Simulation summary

With DFT (LDA), we obtain for the (11-20) facet of rhombohedral La2NiCuO6 in R-3 (10.9 Å thick film) an E_vac − EF of 6.08 eV.

With HISS, we obtain for the (110) facet of monoclinic Sr2Zr3O8 in C2/m (16.9 Å thick film) a calculated Eg^dir of 6.112 eV.

Calculations on a two-dimensional crystal of orthorhombic BaSeS in Cmcm (layer count 3) with optB86b-vdW yield an electron affinity χ of 3.54 eV.

With PET-OMAD-S (machine-learned potential), we obtain for the (11-20) facet of hexagonal PtPd5 in P-6m2 (6.8 Å thick film) a specific surface energy of 1.86 J m-2.